| Formula | Space group | Method | Theoretical band gap [eV] |
|---|---|---|---|
| Fr2Ga2As2Se | C2/m | HSE | 1.05 |
| TlCuSbBr6 | C2 | r²SCAN+U+rVV10 | 0.45 |